BaSiN<sub>2</sub> [Cmce, orthorhombic] by the study of doping limits (r2SCAN, against HSE06's band edges) -> n-type doping limit below the conduction-band bottom 0.64 eV, p-type doping limit above the valence-band top 0.11 eV, higher doping limit 0.64 eV
InSiS3 [P-31m] by the study of doping limits (r2SCAN+rVV10, against HSE06's band edges) -> n-type doping limit below the conduction-band bottom -0.24 eV
MgAs2 [I4122] by the study of doping limits (r2SCAN, against HSE06's band edges) -> n-type doping limit below the conduction-band bottom -0.28 eV, p-type doping limit above the valence-band top 0.13 eV, higher doping limit 0.13 eV
BaSb2O6 [P-31m] by the study of doping limits (r2SCAN, against HSE06's band edges) -> n-type doping limit below the conduction-band bottom -0.79 eV, p-type doping limit above the valence-band top 1.25 eV
Ag2HgSnTeSe3 [Cm] by the study of doping limits (r2SCAN+rVV10, against HSE06's band edges) -> n-type doping limit below the conduction-band bottom -0.22 eV, p-type doping limit above the valence-band top 0.12 eV, lower doping limit -0.22 eV
SrTbF<sub>5</sub> [C2/c, monoclinic] by the study of doping limits (r2SCAN, against HSE06's band edges) -> n-type doping limit below the conduction-band bottom 0.89 eV, p-type doping limit above the valence-band top 0.79 eV
Ag<sub>2</sub>InAlTe<sub>4</sub> [I-4, tetragonal] by the study of doping limits (r2SCAN, against HSE06's band edges) -> n-type doping limit below the conduction-band bottom 0.39 eV, p-type doping limit above the valence-band top -0.09 eV, lower doping limit -0.09 eV
BaGa<sub>2</sub>I<sub>6</sub> [R3, rhombohedral] by the study of doping limits (r2SCAN+rVV10, against HSE06's band edges) -> n-type doping limit below the conduction-band bottom 1.75 eV
Cu<sub>2</sub>ZnSnSe<sub>2</sub>S<sub>2</sub> [Fmm2, orthorhombic] by the study of doping limits (r2SCAN, against HSE06's band edges) -> n-type doping limit below the conduction-band bottom 0.35 eV, p-type doping limit above the valence-band top 0.01 eV
BaAl<sub>4</sub>Se<sub>7</sub> [Pmn2<sub>1</sub>, orthorhombic] by the study of doping limits (r2SCAN, against HSE06's band edges) -> n-type doping limit below the conduction-band bottom 1.04 eV, p-type doping limit above the valence-band top 0.05 eV, higher doping limit 1.04 eV
Cu2InAlTe4 [I-4] by the study of doping limits (r2SCAN, against HSE06's band edges) -> n-type doping limit below the conduction-band bottom 0.68 eV, p-type doping limit above the valence-band top -0.25 eV
ZnO by the study of doping limits (r2SCAN, against HSE06's band edges) -> n-type doping limit below the conduction-band bottom -1.867 eV, p-type doping limit above the valence-band top 0.03 eV
Ca<sub>2</sub>Si<sub>5</sub>N<sub>8</sub> [Cc, monoclinic] by the study of doping limits (r2SCAN+rVV10, against HSE06's band edges) -> n-type doping limit below the conduction-band bottom 0.61 eV, p-type doping limit above the valence-band top 0.95 eV
Dy2ZnS4 [Pnma] by the study of doping limits (r2SCAN+rVV10, against HSE06's band edges) -> n-type doping limit below the conduction-band bottom 0.33 eV, p-type doping limit above the valence-band top 0.52 eV, higher doping limit 0.52 eV
Ba2CdAs2 [Cmc21] by the study of doping limits (r2SCAN, against HSE06's band edges) -> n-type doping limit below the conduction-band bottom -0.33 eV, p-type doping limit above the valence-band top -0.30 eV
chalcopyrite AgInS2 [I-42d] by the study of doping limits (r2SCAN, against HSE06's band edges) -> n-type doping limit below the conduction-band bottom -0.18 eV, p-type doping limit above the valence-band top 0.08 eV, lower doping limit -0.18 eV